First-principles data

HSE06 run on GeLaPt2Sb (space group P4/nmm, no. 129) (remark: doubtful: it includes the strain energy of another functional's geometry) finished: formation energy = -1.1 eV per atom
r2SCAN+SOC run on Cu2CdSnTe4 (space group P1) (remark: doubtful: it includes the strain energy of another functional's geometry) finished: formation energy = -0.2 eV per atom
HSE06+D3(BJ) run on C6H9N3Se2 (space group P21, no. 4) (remark: doubtful: it includes the strain energy of another functional's geometry) finished: formation energy = 0.0 eV per atom
PBEsol run on CuPt2Zn (space group Fm-3m, no. 225) finished: formation energy = -0.4 eV per atom
LDA run on AlFeNi5 (space group P4/mmm, no. 123) (remark: not the ground state; doubtful: it includes the strain energy of another functional's geometry) finished: formation energy = 0.0 eV per atom
rSCAN run on Hf2S8TaZr (space group P3m1, no. 156) (remark: doubtful: it includes the strain energy of another functional's geometry) finished: formation energy = -1.6 eV per atom
r2SCAN run on Ag2MnO6W (space group R3, no. 146) finished: formation energy = -1.6 eV per atom
PET-MAD-S 1.6 (machine-learned potential) run on NaSrRhF6 (space group P312) finished: formation energy = -2.9 eV per atom